Calculated properties

When KCuO2 (Cmcm) is calculated with DFT-HSE06, the calculated energy band gap is 2.97 eV.